Computed values

Task: estimate the r²SCAN result for CaMgHg2As2 [P1] (remark: doubtful: the cell and its end members may not have kept one structure).
Answer: alloy formation enthalpy from the C2/m parent compounds CaHgAs and MgHgAs 87.36 meV/atom